First-principles data

| Compound | Case | Method | Remark | Ir 4f7/2 core-level binding energy relative to E_F (calibrated against one experimental peak) [eV] | Ir 4f7/2 BE shift from the substrate signal [eV] |
|---|---|---|---|---|---|
| adsorbate-free Ir (111) facet | surface Ir atom (bonded to 9 Ir, and to 2 C of the adsorbate; level with the adsorbate-free surface's top heavy atom; one of 3 alike) beside reacted Ru(EtCp)2 (split into C14H17Ru (on Ir) and H (on Ir)), adsorption density 0.98 nm⁻² | RPBE ΔSCF on r2SCAN+rVV10 geometries | its lab check passed, but had no case like this; other products may be lower | 60.64 | -0.16 |